Calculated properties

silver tetracyanoborate in P$\bar{4}$3m, zinc replacing nitrogen, sublattice concentration 1/16; r2SCAN; total magnetic moment per cell 1 μ_B
BaCuSe2, (001) film, about 9 Å thick (on the ordered crystal's own axes), with Te for the outermost Se; HISS; calculated E$_{gap}$ 0.00 eV
Nb$_7$Rh$_6$ in R$\bar{3}$m, (10$\bar{1}$1) surface, t$_{film}$ = 13.3 Å; r²SCAN+SOC; E$_{vac}$ − E$_F$ 4.22 eV
Pt2Pd3Cu in P4/mmm, (110) surface, 7.8 Å film; optB88-vdW (remark: doubtful: it includes the strain energy of another functional's geometry); γ$_{surf}$ 1.85 J m-2
RuRh$_2$Co in P4/mmm; r2SCAN (remark: doubtful); elastic tensor component C$_{44}$ 181.2 GPa; Poisson's ratio (Voigt–Reuss–Hill average) 0.253; polycrystalline longitudinal sound velocity 6.281 km/s; polycrystalline shear wave velocity 3.612 km/s; Debye temperature from elastic constants 506.1 K
Sr$_2$LaTe$_3$ in P$\bar{3}$m1, (11$\bar{2}$0) surface, t$_{film}$ = 9.2 Å; r²SCAN+SOC; density of states N(E) averaged over approximately E$_F$ ± 0.2 eV 0.376 states/eV per atom
Mn2Rh6B in Fm-3m; PET-OMat-S (machine-learned potential); incompressibility 216 GPa
Al$_2$SiSe in I$\bar{4}$2d; WC; electron band mass 0.36 mₑ
SrHf$_3$As$_4$ in P6$_3$/mmc; r2SCAN; a-axis lattice constant 3.909 Å; lattice parameter c 26.53 Å
TiTaNbIr in F-43m, (110) surface, 13.4 Å film; HSE06; calculated E$_{gap}$ 0.00 eV
Ag$_2$Cu$_3$ in P4/mmm; MEAM (force field); lowest zone-centre optic mode frequency (negative when imaginary) 45.09 1/cm
TiSe$_5$ in Cmcm; HSE06+D3(BJ); calculated E$_{LUMO}$ − E$_{HOMO}$ 0.000 eV
LaAu$_2$Ge$_2$ in P4/nmm; PBEsol; density of states N(E) averaged over approximately E$_F$ ± 0.4 eV 0.354 states/eV per atom
Ca$_6$Sn$_2$NF in Fm$\bar{3}$m; PBEsol; calculated E$_{LUMO}$ − E$_{HOMO}$ 0.057 eV
ScHfAg in Pnma, (001) surface, t$_{film}$ = 12.0 Å; LDA (remark: doubtful: it includes the strain energy of another functional's geometry); γ$_{surf}$ 2.46 J m-2
Ga2Al2P3As in Pm, neutral Al vacancy (next to 2 As and 2 P), 32-atom cell, from the pure elements; HSE06 (remark: doubtful: it includes the strain energy of another functional's geometry); defect formation enthalpy ΔH$_f$ 5.40 eV
Pd3Te2 in Cmcm, (110) surface, 7.4 Å film; r2SCAN; calculated E$_{gap}$ 0.00 eV
MgZnO$_2$ in P4/nmm, (100) surface, t$_{film}$ = 6.0 Å; HSE06; mean nearest-neighbour distance 1.995 Å; geometric slab thickness excluding atomic radii 4.483 Å; closest atom–atom distance 1.966 Å
K2PbSSe in P21/m; r²SCAN+rVV10 (remark: doubtful: it includes the strain energy of another functional's geometry); E$_{form}$ -1.06 eV atom⁻¹
FePSe in P21/c, Si substituting for P, 1 in 12; r2SCAN; substitution energy 1.05 eV
Cd$_3$Zn$_3$S$_4$Se$_2$ in P$\bar{4}$m2, neutral zinc vacancy defect (next to 2 S and 2 Se), 24-site supercell; LDA (remark: doubtful: the moment doesn't fit the electron count, so bands are partly filled on this k-mesh); total magnetic moment per cell 0.560 μ_B; largest atomic spin magnetic moment 0.134 μ_B
HfZr$_2$S$_6$ in R$\bar{3}$, 2D sheet, 1-layer; vdW-DF3-opt2; ionization potential (IP) 6.58 eV
BiSF in P3m1, 2D sheet, 3 layers thick; r²SCAN+rVV10 (remark: doubtful); ionization potential (IP) 7.27 eV
HfTi$_3$CrC$_5$ in R3m, neutral hafnium-on-chromium antisite, relative to the pure elements, supercell of 40 atoms; PET-OMat-S (machine-learned potential); defect formation enthalpy ΔH$_f$ -1.55 eV